beta-MgPd3 (Pm-3m) | r2SCAN | density of states N(E) averaged over approximately EF ± 0.2 eV 0.876 states/eV per atom | Fermi velocity averaged over the Fermi surface 3.313 10⁵ m/s | direction-averaged Drude plasma frequency 6.043 eV | ρ × λ (directional average) 8.413 10⁻¹⁶ Ω m²
TiWRuIr (P4mm, #99), lattice parameters set to TiWRuCu values | PBE | density of states N(E) averaged over approximately EF ± 0.2 eV 1.051 states/eV per atom | Fermi velocity averaged over the Fermi surface 2.801 10⁵ m/s
cubic Laves phase lanthanum dialuminide | PBEsol | density of states N(E) averaged over approximately EF ± 0.2 eV 0.641 states/eV per atom | VRH shear modulus G 48.64 GPa | Hill Young's modulus EH 119.0 GPa | C11 146.6 GPa | C12 34.38 GPa | C44 44.22 GPa [experimental value: C11 = 144 GPa]
AlB2-type yttrium diboride | LDA | density of states N(E) averaged over approximately EF ± 0.2 eV 0.334 states/eV per atom | Fermi velocity averaged over the Fermi surface 5.898 10⁵ m/s
WMoCAl (P3m1, #156) | LDA | density of states N(E) averaged over approximately EF ± 0.2 eV 0.572 states/eV per atom | Fermi velocity averaged over the Fermi surface 3.544 10⁵ m/s
A15 V3Sn (Pm-3n) | r2SCAN | density of states N(E) averaged over approximately EF ± 0.2 eV 1.290 states/eV per atom
Ba₂CaN₂ (I4/mmm, #139) | PBE+SOC (remark: doubtful) | density of states N(E) averaged over approximately EF ± 0.2 eV 0.682 states/eV per atom
Nb₂AlC (P6₃/mmc, #194), lattice parameters set to Nb₂SC values | AM05 | density of states N(E) averaged over approximately EF ± 0.2 eV 0.325 states/eV per atom
NiAl (P-6m2) | PBEsol | density of states N(E) averaged over approximately EF ± 0.2 eV 0.378 states/eV per atom | Fermi velocity averaged over the Fermi surface 6.243 10⁵ m/s | direction-averaged Drude plasma frequency 6.178 eV | Drude ħω_p (ab-plane component) 4.833 eV | intraband plasma energy for polarisation parallel to the c axis 8.235 eV | ρ × λ (directional average) 10.07 10⁻¹⁶ Ω m²
NaCl-type scandium phosphide | PBEsol | density of states N(E) averaged over approximately EF ± 0.2 eV 0.131 states/eV per atom | VRH shear modulus G 67.18 GPa | Hill Young's modulus EH 166.0 GPa | C11 241.8 GPa | C12 35.89 GPa | C44 50.13 GPa
Hf₃MoAl₂N₂ (P3m1, #156) | LDA | density of states N(E) averaged over approximately EF ± 0.2 eV 0.334 states/eV per atom
LaGa₂ (P6/mmm, #191), lattice parameters set to YGa₂ values | revPBE | density of states N(E) averaged over approximately EF ± 0.2 eV 0.604 states/eV per atom | Fermi velocity averaged over the Fermi surface 4.309 10⁵ m/s